Calculated properties

With vdW-DF2, we obtain for ordered AlTeBr₀.₂₅Cl₀.₂₅I₀.₅ [P1, No. 1] an electron effective mass m* of 0.40 m_0.
Calculations on ZnLi2SiTe4 [I-42m] with PBEsol yield an electron effective mass m* of 0.23 m_0.
Calculations on CdCaPH [P6₃mc, No. 186] (under biaxial strain of -1% in the (0001) plane) with PBEsol yield an electron effective mass m* of 0.44 m_0.
With HSE06, we obtain for RbKCu4Cl4I2 [Pm] (+4.5% biaxial strain in the (100) plane, other dimensions held) an electron effective mass m* of 0.38 m_0.
Calculations on MgAg₂C₂O₆ [R3̄, No. 148] with PBEsol yield an electron effective mass m* of 0.59 m_0.
Calculations on Al₂Ga₃ScN₆ [C222, No. 21] with r2SCAN yield an electron effective mass m* of 0.30 m_0.
With r2SCAN+rVV10, we obtain for Zr2PtS6 [P-3m1] an electron effective mass m* of 0.62 m_0.
With r2SCAN+D3(BJ), we obtain for crystalline borazine (BNH₂) (at a pressure of 1 GPa) an electron effective mass m* of 1.49 m_0.
With PBEsol, we obtain for ordered Mg₀.₄Zn₀.₆S₀.₂Se₀.₈ [R3m, No. 160] an electron effective mass m* of 0.14 m_0.
With HSE06+D3(BJ), we obtain for C₄H₇I₂NS₂ [Cc, No. 9] (remark: doubtful) an electron effective mass m* of 8.92 m_0.
With TASK, we obtain for 8H-silicon carbide [P6₃mc, No. 186] (under biaxial strain of -0.8% in the (112̄0) plane) an electron effective mass m* of 0.35 m_0. Measurements on unstrained SiC (phase not stated) find an electron mass of 0.6 m_e (mean value).
Calculations on Ge₄RuP₄ [P1, No. 1] (-0.75% uniaxial strain parallel to [100]) with MVS (remark: doubtful) yield an electron effective mass m* of 0.27 m_0.
Calculations on V₂MnPbK₂O₈ [P3̄m1, No. 164] with r2SCAN yield an electron effective mass m* of 1.68 m_0.
Calculations on MgCdHg4S6 [Cm] (+1.6% uniaxial strain along [100]) with r2SCAN yield an electron effective mass m* of 0.10 m_0.
Calculations on CoLiCs₂C₆N₆ [Fm3̄m, No. 225] with HSE06 (remark: doubtful) yield an electron effective mass m* of 4.35 m_0.
With LDA, we obtain for CBrN [I4mm, No. 107] (remark: doubtful: the pseudopotential, basis or grid may have caused an error) an electron effective mass m* of 0.96 m_0.